vdW-DF-C09 predicts that Pt₇Au₂ (0001) (P3̄1m, #162) (20.6 Å film) has a density of states within about 0.2 eV of the Fermi level of 1.413 states/eV per atom.